With HSE06, we obtain for a neutral K-on-Ag antisite in KAg2FeV2O8 (P-3) (42-atom cell) (remark: not the ground state) a theoretical widest DOS gap near the Fermi level EF of 3.146 eV, a theoretical HOMO-LUMO gap of 3.146 eV, a cell spin magnetic moment of 15 Bohr magnetons and a largest local spin magnetic moment μ_spin of 4.178 Bohr magnetons.

Calculations on a neutral Zn-on-Au antisite in RbAuZnS2 (Cmme) (30-atom cell) with r²SCAN yield a theoretical widest DOS gap near the Fermi level EF of 1.830 eV and a theoretical HOMO-LUMO gap of 0.000 eV.

With HSE06, we obtain for Mg3Zn4S2Se5 (No. 160) a theoretical widest DOS gap near the Fermi level EF of 2.679 eV and a theoretical HOMO-LUMO gap of 2.679 eV.

With HSE06, we obtain for a substitutional Pb impurity at the Mg site in Mg2GeO4 (magnesium orthogermanate) (No. 227) (1 out of 16) a theoretical widest DOS gap near the Fermi level EF of 3.103 eV and a theoretical HOMO-LUMO gap of 3.103 eV. Experimentally, Mg2GeO4 (spinel, Fd-3m) has an optical gap of 5.1 eV (film, spectroscopic ellipsometry).

Calculations on ZnIrF6 (No. 148) with r2SCAN0 (remark: doubtful) yield a theoretical widest DOS gap near the Fermi level EF of 3.350 eV.

Calculations on a substitutional Ni impurity at the Co site in CoPO4 (cobalt(III) phosphate) (No. 62) (12.5% Ni doping) with HISS (remark: not the ground state) yield a theoretical widest DOS gap near the Fermi level EF of 2.980 eV, a theoretical HOMO-LUMO gap of 2.980 eV, a cell spin magnetic moment of 29 Bohr magnetons and a largest local spin magnetic moment μ_spin of 3.247 Bohr magnetons.

With M08-SO, we obtain for SrAl2Se4 (No. 66) a theoretical widest DOS gap near the Fermi level EF of 5.495 eV and a theoretical HOMO-LUMO gap of 5.495 eV.

Calculations on a neutral Fe vacancy defect in FeAsO4 (ferric arsenate) (No. 5) (24-atom host supercell) with DD-RSH-CAM (remark: doubtful) yield a theoretical widest DOS gap near the Fermi level EF of 3.744 eV.

With HSE06, we obtain for a substitutional Sc impurity at the La site in LaIrH6 (No. 166) (1 out of 4) a theoretical widest DOS gap near the Fermi level EF of 3.135 eV and a theoretical HOMO-LUMO gap of 3.135 eV.

Calculations on Pd substituting for Pt in LiLaPtSn (F-43m) (1 in 8) with CAM-B3LYP yield a theoretical widest DOS gap near the Fermi level EF of 2.718 eV and a theoretical HOMO-LUMO gap of 2.718 eV.

Calculations on BaCN2 (barium cyanamide) (No. 167) with HSE06 yield a theoretical widest DOS gap near the Fermi level EF of 3.287 eV and a theoretical HOMO-LUMO gap of 3.287 eV.

Calculations on a neutral Te vacancy (site 3 of 3) in Pb5CdSe3Te3 (Pmm2) (24-atom cell) with HSE06 yield a theoretical widest DOS gap near the Fermi level EF of 0.345 eV and a theoretical HOMO-LUMO gap of 0.000 eV.

With DD-PBE0, we obtain for a substitutional Cd impurity at the Zn site in ZnGa2Se4 (zinc gallium selenide) (No. 111) (16.7% Cd doping) a theoretical widest DOS gap near the Fermi level EF of 2.137 eV and a theoretical HOMO-LUMO gap of 2.137 eV. Experimentally, undoped ZnGa2Se4 (phase not stated) has a band gap of 2.2 eV (298 K, approximate; structure uncertain).

Calculations on Na2H4NiSe2O10 (No. 2) with DD-RSH-CAM yield a theoretical widest DOS gap near the Fermi level EF of 8.136 eV, a theoretical HOMO-LUMO gap of 8.136 eV and a largest local spin magnetic moment μ_spin of 1.871 Bohr magnetons.

With LC-ωPBE, we obtain for a substitutional Te impurity at the S site (site 6 of 8) in AsS2 (No. 4) (3.12% Te doping) a theoretical widest DOS gap near the Fermi level EF of 6.643 eV and a theoretical HOMO-LUMO gap of 6.643 eV.

Calculations on As substituting for Bi in Bi2S3O12 (C2/c) (1 in 4) with r²SCAN yield a theoretical widest DOS gap near the Fermi level EF of 4.950 eV and a theoretical HOMO-LUMO gap of 4.950 eV.